Calculated properties

LDA on r²SCAN+rVV10 geometries gives a free-standing (-111) film of 6 cation layers cut from monoclinic (P21/c) ZrO2 (2×1 cell, bare, doped with 1 Si for Zr per 89 Å² cell, dopants in the second cation layer) (remark: the same calculation in r2SCAN+rVV10 missed its lab check) a segregation energy E_seg with respect to the middle of the film (negative values favor segregation) of -0.216 eV per Si.